Calculated properties

Crystal & Theory & Remark & Step attachment energy at the ascending step edge, relative to the terrace (negative if bound to the step) [eV] \\
\hline
single Ni atom adsorbed at a close-packed step of Au(100) & RPBE & - & -0.130 \\
single In atom adsorbed at a close-packed step of Ir(100) & r2SCAN+rVV10 & - & -0.295 \\
single Zr atom adsorbed at a close-packed step of Cu(100) & GGA-PBEsol & the adatom is metastable, as it's lower once it enters or rearranges the surface & -0.903 \\
single cobalt adatom at the B-type step edge, with its triangular microfacet, on silver (111) & r2SCAN+rVV10 & - & -0.685 \\
one Al adatom at the A step of Os(0001), the step with a square microfacet & r2SCAN+rVV10 & - & -1.452 \\
single Rh atom adsorbed at a close-packed step of Nb(110) & GGA-PBEsol & - & -0.677 \\
single chromium adatom at the B-type step edge, with its triangular microfacet, on aluminum (111) & RPBE & the adatom is metastable, as it's lower once it enters or rearranges the surface & -0.834 \\
single Zr atom adsorbed at a close-packed step of V(110) & GGA-PBEsol & - & -1.029 \\